{"formula": "one Pt atom on free-standing monolayer 1H-TaS2 with two S vacancies, one in each face and as close as they can be", "xc": "RPBE on rev-vdW-DF2 geometries", "remark": "not checked against measurements; leaving the opening costs more", "barrier to pass through the sheet from where it lands [eV]": 1.25}
{"formula": "single Ta atom on freestanding 1H-NbS2 monolayer with an S divacancy formed by removing the top and bottom S atoms of one column", "xc": "RPBE on rev-vdW-DF2 geometries", "remark": "not checked against measurements; a trap on the path costs more to leave", "barrier to pass through the sheet from where it lands [eV]": 1.28}
{"formula": "single Bi atom on freestanding 1H-MoS2 monolayer with one S vacancy in the top S layer", "xc": "rev-vdW-DF2 on r²SCAN+rVV10 geometries", "remark": "not checked against measurements", "barrier to pass through the sheet from where it lands (from above) [eV]": 8.20, "barrier to pass through the sheet from where it lands (from below) [eV]": 5.65}
{"formula": "single Re atom on freestanding 1H-TaS2 monolayer with one S vacancy in the top S layer", "xc": "rev-vdW-DF2", "remark": "not checked against measurements", "barrier to pass through the sheet from where it lands (from above) [eV]": 2.17, "barrier to pass through the sheet from where it lands (from below) [eV]": 2.28}
{"formula": "Sn adatom on free-standing 1T-phase PtSe2 monolayer with a single Pt monovacancy", "xc": "rev-vdW-DF2 on r²SCAN+rVV10 geometries", "remark": "not checked against measurements; may not be converged; the atom pulls one of the sheet's from its place; a trap on the path costs more to leave; from below, a trap on the path costs more to leave; assumes that the spin changes freely; leaving the opening costs more", "barrier to pass through the sheet from where it lands (from above) [eV]": 1.06, "barrier to pass through the sheet from where it lands (from below) [eV]": 1.14}
{"formula": "single Na atom on suspended single-layer 1T-PtSe2 with one V_Se in the top face", "xc": "HSE06+rVV10 on r²SCAN+rVV10 geometries", "remark": "not checked against measurements", "barrier to pass through the sheet from where it lands (from above) [eV]": 2.82, "barrier to pass through the sheet from where it lands (from below) [eV]": 2.51}
{"formula": "one Ca atom on free-standing pristine monolayer 1H-TaS2", "xc": "rev-vdW-DF2", "remark": "not checked against measurements", "barrier to pass through the sheet from where it lands [eV]": 5.25}
{"formula": "one antimony atom on an unsupported 1H-MoS2 monolayer with two neighbouring sulfur vacancies on the upper side", "xc": "HSE06+rVV10 on r²SCAN+rVV10 geometries", "remark": "not checked against measurements", "barrier to pass through the sheet from where it lands (from above) [eV]": 6.42, "barrier to pass through the sheet from where it lands (from below) [eV]": 3.42}
{"formula": "one Hf atom on free-standing pristine monolayer 1T-SnS2", "xc": "RPBE on r²SCAN+rVV10 geometries", "remark": "not checked against measurements; a trap on the path costs more to leave; assumes that the spin changes freely", "barrier to pass through the sheet from where it lands [eV]": 1.39}
{"formula": "W/h-BN (one W atom, pristine unsupported monolayer)", "xc": "r²SCAN+rVV10", "remark": "not checked against measurements; assumes that the spin changes freely", "barrier to pass through the sheet from where it lands [eV]": 4.38}
{"formula": "single Ti atom on freestanding 1H-MoS2 monolayer with an S divacancy formed by removing the top and bottom S atoms of one column", "xc": "HSE06+rVV10 on r²SCAN+rVV10 geometries", "remark": "not checked against measurements", "barrier to pass through the sheet from where it lands [eV]": 3.74}
{"formula": "one Rh adatom on unsupported graphene with one missing C atom, under 6% biaxial tension", "xc": "r²SCAN+rVV10", "remark": "not checked against measurements; leaving the opening costs more", "barrier to pass through the sheet from where it lands [eV]": 1.42}